According to r2SCAN+U, Ca2NpVO6 (space group P21/c, no. 14) has a mean Bader atomic volume of calcium of 11.7 Å³, a mean Bader atomic volume of neptunium of 14.8 Å³, a mean Bader atomic volume of vanadium of 7.9 Å³ and a mean Bader atomic volume of oxygen of 13.4 Å³.
According to DFT (r2SCAN), La8Ru3Ir (space group Cm) has a mean Bader atomic volume of lanthanum of 35.7 Å³, a mean Bader atomic volume of ruthenium of 34.7 Å³ and a mean Bader atomic volume of iridium of 37.5 Å³.
At the DFT (r2SCAN) level, La2PtCu4Ge3 (space group P-4m2, no. 115) shows a mean Bader atomic volume of lanthanum of 21.1 Å³, a mean Bader atomic volume of platinum of 22.2 Å³, a mean Bader atomic volume of copper of 14.4 Å³ and a mean Bader atomic volume of germanium of 19.6 Å³.
According to DFT (r2SCAN), Ba2Pt5Si4 (space group C2/m, no. 12) has a mean Bader atomic volume of barium of 26.5 Å³, a mean Bader atomic volume of platinum of 26.0 Å³ and a mean Bader atomic volume of silicon of 12.3 Å³.
At the r2SCAN+rVV10 level, C19H15N3O2 (space group P-1, no. 2) shows a mean Bader atomic volume of carbon of 9.7 Å³, a mean Bader atomic volume of hydrogen of 6.6 Å³, a mean Bader atomic volume of oxygen of 14.3 Å³ and a mean Bader atomic volume of nitrogen of 15.5 Å³.
According to DFT (r2SCAN), V2CoIrSi2 (space group Pm, no. 6) has a mean Bader atomic volume of vanadium of 9.9 Å³, a mean Bader atomic volume of cobalt of 14.6 Å³, a mean Bader atomic volume of iridium of 23.0 Å³ and a mean Bader atomic volume of silicon of 14.2 Å³.
At the r2SCAN+rVV10 level, CsRb3In2Br6 (space group C2/m, no. 12) shows a mean Bader atomic volume of cesium of 38.9 Å³, a mean Bader atomic volume of rubidium of 29.6 Å³, a mean Bader atomic volume of indium of 34.1 Å³ and a mean Bader atomic volume of bromine of 45.8 Å³.
According to DFT (r2SCAN), TaNb2W (space group P2/m) has a mean Bader atomic volume of tantalum of 17.3 Å³, a mean Bader atomic volume of niobium of 16.0 Å³ and a mean Bader atomic volume of tungsten of 20.1 Å³.